Calculated properties

- tetragonal YNiRhGa2 (I-4m2): DFT (r2SCAN) 400–700 nm absorption cross section per volume of a sphere in water in the small-particle limit 24 μm²/μm³, 700–1350 nm absorption cross section per volume of a sphere in water in the small-particle limit 5.5 μm²/μm³